GeSi3 (P-4m2), Te on Ge's site, an ordered alloy | r²SCAN with HSE06 band edges (remark: a charge may not be stable; this method missed its lab check) | (+2/+1) level relative to the valence band maximum: 0.63 eV | (+2/+1) level's depth below the conduction band minimum: 0.30 eV
InGaZnO4 (P2/m), Li on Zn's site next to interstitial F, with its cations ordered, in its lowest form at each charge | DD-r²SCAN (remark: the pair may not be bound; not checked against measurements) | (−1/−2) level relative to the valence band maximum: 2.10 eV | rate of change with pressure of E_T − E_V for the (-1/-2) level: -11 meV/GPa | pressure coefficient of the (-1/-2) transition level relative to the conduction band, as depth below the CBM: 34 meV/GPa
rutile magnesium difluoride, Ge on the Mg site | DD-RSH-CAM (remark: the host's gap may be too wide) | (+2/0) level relative to the valence band maximum: 8.25 eV | (+2/0) level's depth below the conduction band minimum: 5.95 eV | (0/−1) level relative to the valence band maximum: 11.90 eV | (0/−1) level's depth below the conduction band minimum: 2.30 eV | (−1/−2) level relative to the valence band maximum: 13.02 eV | (−1/−2) level's depth below the conduction band minimum: 1.18 eV
CuAu-type In₀.₅Ga₀.₅As, Ga antisite on the As site, spin state with total moment 0 μB for defect charge 0 and 1 μB for defect charge -1 | HSE06 | (0/−1) level relative to the valence band maximum: 0.60 eV | (0/−1) level's depth below the conduction band minimum: 0.03 eV
Au adatom on freestanding monolayer 2H-MoS₂ under 4% biaxial tensile strain | r²SCAN+rVV10 (remark: such values missed their lab check) | (+1/0) level relative to the valence band maximum: 0.22 eV | (+1/0) level's depth below the conduction band minimum: 0.66 eV | (+1/0) transition level referenced to vacuum: -5.68 eV
Al interstitial inside the layer of free-standing monolayer 2H-WSe₂ | r²SCAN+rVV10 (remark: the same atoms are lower as another defect; such values missed their lab check) | (+1/0) level relative to the valence band maximum: 0.22 eV | (+1/0) level's depth below the conduction band minimum: 1.48 eV | (+1/0) transition level referenced to vacuum: -5.12 eV | (0/−1) level relative to the valence band maximum: 1.10 eV | (0/−1) level's depth below the conduction band minimum: 0.60 eV | (0/-1) transition level referenced to vacuum: -4.24 eV
rhombohedral diantimony tritelluride (R3̄m), Si on the Te site, substitutional site 3a, coordination number 6 with Sb ligands, mean bond length at the site 3.17 Å | r²SCAN+rVV10 with HSE06 band edges + a hydrogenic model with r²SCAN's band mass (remark: an unsure finite-size correction; spin-orbit coupling matters here, and is left out; this method missed its lab check) | (0/−1) level relative to the valence band maximum: 0.00 eV | (0/−1) level's depth below the conduction band minimum: 0.43 eV | (−1/−2) level relative to the valence band maximum: 0.00 eV | (−1/−2) level's depth below the conduction band minimum: 0.43 eV
diamond-cubic Ge (Fd-3m), Y on Ge's site | DD-RSH-CAM (remark: an unsure finite-size correction; not converged with the cell's size; spin-orbit coupling matters here, and is left out; may be too deep; this method missed its lab check) | (0/−1) level relative to the valence band maximum: 0.04 eV | (0/−1) level's depth below the conduction band minimum: 0.67 eV
GeAsSe (Pnna), N on Se's site | G₀W₀@r²SCAN + r²SCAN+rVV10 relaxation energies (remark: not converged with the cell's size; not checked against measurements) | (+1/0) level relative to the valence band maximum: 0.56 eV | (0/−1) level relative to the valence band maximum: 0.88 eV
YAl₃N₄ (yttrium aluminum nitride) (Cm), B on the Y site, chemically ordered alloy | HSE06 (remark: the host's gap may be too narrow) | (+2/0) level relative to the valence band maximum: 1.10 eV | (+2/0) level's depth below the conduction band minimum: 2.64 eV
hafnon (hafnium(IV) silicate), Ga on the Si site | r²SCAN with HSE06 band edges (remark: a charge may not be stable; the carriers may be the host's own; the host's gap may be too narrow; this method missed its lab check) | (−1/−3) level relative to the valence band maximum: 6.95 eV | (−1/−3) level's depth below the conduction band minimum: 0.29 eV
3C-SiC (F-43m), vacancy of Si, net spin 2 μB at charge 0 and 3 μB at charge -1, in a metastable form at charge 0 | r2SCAN (remark: may be a broken-symmetry spin state; this method missed its lab check) | (0/−1) level relative to the valence band maximum: 0.92 eV | (0/−1) level's depth below the conduction band minimum: 0.80 eV
orthorhombic tritantalum pentanitride, interstitial Mo | G₀W₀@r²SCAN + r²SCAN relaxation energies (remark: a lower state may be missing; less sure for a partly filled d or f shell; an unsure finite-size correction; a charge may not be stable; not converged with the cell's size; not checked against measurements) | (+6/+5) level relative to the valence band maximum: 0.59 eV
interstitial H inside the layer in free-standing monolayer 1T-ZrS2 | r²SCAN+rVV10 + spin-orbit coupling (remark: a shallow level, mostly set by the cell's size; depends on the cell's size; the same atoms are lower as another defect; one charge is never the lowest in HSE06 (negative U); such values missed their lab check) | (+1/0) level relative to the valence band maximum: 1.27 eV | (+1/0) level's depth below the conduction band minimum: 0.23 eV | (+1/0) transition level referenced to vacuum: -5.49 eV
B-Ta2O5 (C2/c), Cl on O's site, on the 4e site with 2 Ta neighbours at a mean 1.91 Å | DD-RSH-CAM (remark: this method missed its lab check) | (+1/0) level relative to the valence band maximum: 5.14 eV | (+1/0) level's depth below the conduction band minimum: 0.51 eV
extra La atom in phosphosilicate glass with one P to eight Si, lowest-energy site per supercell, averaged over supercells | PBEsol on r²SCAN geometries (remark: not checked against measurements; the glass is a bond-switching model) | (+3/+1) level relative to the valence band maximum: 1.66 eV | (+1/0) level relative to the valence band maximum: 3.87 eV
zinc blende indium monophosphide (F4̄3m), Rh on the In site | r²SCAN+rVV10 with HSE06 band edges (remark: less sure for a partly filled d or f shell; a charge may not be stable) | (+2/+1) level relative to the valence band maximum: 0.19 eV | (+2/+1) level's depth below the conduction band minimum: 1.22 eV
zinc blende ZnSe, Ge on the Se site | G₀W₀@r²SCAN + r²SCAN relaxation energies (remark: may be too deep; the host's gap may be too narrow; not converged with the cell's size; not checked against measurements) | (+2/+1) level relative to the valence band maximum: 0.61 eV
WO3 (P21/c), Hf on W's site | DD-RSH-CAM (remark: spin-orbit coupling matters here, and is left out; less sure for a partly filled d or f shell) | (+2/+1) level relative to the valence band maximum: 1.32 eV | (+2/+1) level's depth below the conduction band minimum: 2.57 eV
rutile titanium(IV) oxide, Ag on the Ti site, spin state with total moment 0 μB for defect charge +1 and 1 μB for defect charge 0 | DD-r²SCAN (remark: the same atoms are lower as another defect; depends on the cell's size) | (+1/0) level relative to the valence band maximum: 0.73 eV | (+1/0) level's depth below the conduction band minimum: 2.74 eV
rutile SnO2 (P42/mnm), interstitial Cu | DD-RSH-CAM (remark: a lower state may be missing; less sure for a partly filled d or f shell; the carriers may be the host's own; a charge may not be stable; the host's gap may be too wide; this method missed its lab check) | (+3/+2) level relative to the valence band maximum: 0.44 eV | (+3/+2) level's depth below the conduction band minimum: 3.71 eV
added Sc atom in a-Al₂O₃, lowest-energy site per supercell, averaged over supercells | PBEsol on r²SCAN geometries (remark: not checked against measurements; a learned potential made the glass; charge or spin leaves the guest in some cells; this method may prefer other sites; inside a band) | (+1/0) level relative to the valence band maximum: 3.89 eV
beta-trisilicon tetranitride, As on the N site, nitrogen site having 3 silicon neighbours, mean distance 1.73 Å, excess of spin-up over spin-down worth 0 μB at charge +2 and 1 μB at charge +1 | HISS (remark: one charge is never the lowest (negative U); this method missed its lab check) | (+2/+1) level relative to the valence band maximum: 2.13 eV | (+2/+1) level's depth below the conduction band minimum: 4.49 eV
C (Fd-3m), interstitial H | r²SCAN with HSE06 band edges (remark: the host's gap may be too narrow; not checked against measurements) | (+1/0) level relative to the valence band maximum: 1.52 eV | (+1/0) level's depth below the conduction band minimum: 3.78 eV | (0/−1) level relative to the valence band maximum: 3.94 eV | (0/−1) level's depth below the conduction band minimum: 1.36 eV